FeRh3Ga2 [P4/mmm] / r2SCAN+SOC / Fe orbital moment for magnetization along the c axis 0.049 Bohr magnetons / Fe orbital moment for magnetization along the a axis 0.054 Bohr magnetons
CoFeB [Pnma] / r2SCAN+SOC / Fe orbital moment for magnetization along the b axis 0.051 Bohr magnetons / B orbital moment for magnetization along the b axis -0.001 Bohr magnetons / Fe orbital moment for magnetization along the c axis 0.048 Bohr magnetons / B orbital moment for magnetization along the c axis -0.002 Bohr magnetons
Ti2Fe2Co2InGa [P-4m2] / r2SCAN+SOC / Fe orbital moment for magnetization along the c axis 0.054 Bohr magnetons
Ir2Rh3Ni2 [P-1] / r2SCAN+SOC / nickel orbital moment m_orb for the [0 −0.40 1] spin direction 0.024 Bohr magnetons / iridium orbital moment m_orb for the [0 −0.40 1] spin direction -0.012 Bohr magnetons / nickel orbital moment m_orb for the [1 0.09 0.15] spin direction 0.042 Bohr magnetons / iridium orbital moment m_orb for the [1 0.09 0.15] spin direction -0.013 Bohr magnetons
Mn2Pd8Al [C2/m] / r2SCAN+SOC / Mn orbital moment for magnetization along the b axis 0.017 Bohr magnetons / manganese orbital moment m_orb for the [0.17 0 1] spin direction 0.015 Bohr magnetons
Fe4SrBaO8 [P-31m] / r2SCAN+SOC / Fe orbital moment for magnetization along the c axis 0.015 Bohr magnetons / Fe orbital magnetic moment (spin quantization axis along [1 −1 0]) 0.017 Bohr magnetons
Co3Mn2Cr [Cmmm] / r2SCAN+SOC / Cr orbital moment for magnetization along the b axis 0.000 Bohr magnetons / Cr orbital moment for magnetization along the a axis 0.003 Bohr magnetons
RhVP [Pnma] / r2SCAN+SOC / V orbital moment for magnetization along the b axis 0.003 Bohr magnetons / V orbital moment for magnetization along the c axis 0.004 Bohr magnetons
MnMg2N2 [C2/m] / r2SCAN+SOC / Mn orbital moment for magnetization along the b axis -0.010 Bohr magnetons / Mn orbital magnetic moment (spin quantization axis along [3 0 −4]) 0.004 Bohr magnetons
VPd14Al [P4/mmm] / r2SCAN+SOC / V orbital moment for magnetization along the a axis 0.012 Bohr magnetons
VNi3SeS3 [R3m] / r2SCAN+SOC / Se orbital moment for magnetization along the c axis 0.004 Bohr magnetons / Se orbital moment for magnetization along the a axis 0.002 Bohr magnetons
RhMn2V3 [P4/mmm] / r2SCAN+SOC / Mn orbital moment for magnetization along the c axis 0.010 Bohr magnetons / Rh orbital moment for magnetization along the c axis 0.029 Bohr magnetons / Mn orbital moment for magnetization along the a axis 0.010 Bohr magnetons